DFT results

We ran LDA on the (11-20) surface plane of Fe3Mn (P-6m2) (7.3-Å-thick slab) (remark: doubtful) and found that its density of states within about 0.2 eV of the Fermi level is 1.920 states/eV per atom. We ran PET-MAD-S 1.6 (machine-learned potential) on a S_Se× center in NbSSe (P-6m2) (24-atom host supercell, chemical potentials taken from the elemental phases) (remark: doubtful: it includes the strain energy of another functional's geometry) and found that its formation energy is -0.49 eV. When a V_Mg× center (site 2 of 4) in ordered MgSe0.25Te0.75 (P3m1) (32-atom supercell, -1% in-plane biaxial strain, (0001)-oriented in the ordered crystal's frame, pure-element reservoirs) is calculated with SevenNet-0 (machine-learned potential), the formation energy is 2.14 eV. We ran WC on the (001) surface plane of B1 yttrium arsenide (23.0-Å-thick slab) (remark: doubtful: it includes the strain energy of another functional's geometry) and found that its surface energy is 0.80 J/m2. We ran PBE on SnTl2Hf4 (Cmmm) (remark: doubtful: it includes the strain energy of another functional's geometry) and found that its energy of mixing from Hf4Tl3 and Hf4Sn3 in the P6/mmm structure is -12.49 meV/atom. We ran PBE on a freestanding sheet of ZrSeS and found that its ionization potential is 5.85 eV. When a Fe_Ga center (site 1 of 2) in Al2GaN3 (R3) (sublattice concentration 1/8) is calculated with MACE-MPA-0 (machine-learned potential), the substitution energy is 2.26 eV. We ran PBEsol on a Si_In center in InAuTe2 (R3m) (dopant: Si, 25%) and found that its lattice constant a is 4.546 Å, its lattice constant c is 21.43 Å, its mean distance from the doped site to its 4 nearest neighbours is 2.702 Å and its change in volume per atom is -1.964 %. When Al7Co (P2/m) is calculated with LDA, the density of states within about 0.2 eV of the Fermi level is 0.474 states/eV per atom. When a V_Se× center in MoSeTe (P-6m2) (24-atom host supercell, chemical potentials taken from the elemental phases) is calculated with r2SCAN+rVV10 (remark: doubtful: it includes the strain energy of another functional's geometry), the formation energy is 3.59 eV. When MgSrC2O6 (Pmc21) is calculated with PBE, the bulk modulus is 64 GPa. We ran PBE on the (110) surface of LuReNiAl (F-43m) (6.7 Å film) and found that its density of states within about 0.2 eV of the Fermi level is 0.984 states/eV per atom. When a neutral Ge-on-Si antisite (next to 4 Ge, 3 Nb, 1 Si and 2 W) in NbWGeSi3 (Pm) (24-atom cell, from the pure elements) is calculated with r2SCAN+SOC (remark: doubtful: it includes the strain energy of another functional's geometry), the formation energy is 0.52 eV. We ran HSE03 on the (100) surface plane of InSc5N6 (C2/m) (4.8-Å-thick slab) and found that its calculated band gap is 0.00 eV. We ran PBEsol on Ir3Cu (Pm-3m) and found that its volume is 13.6 Å³/atom. When WGeSi (I4mm) is calculated with PBE, the volume is 14.6 Å³/atom.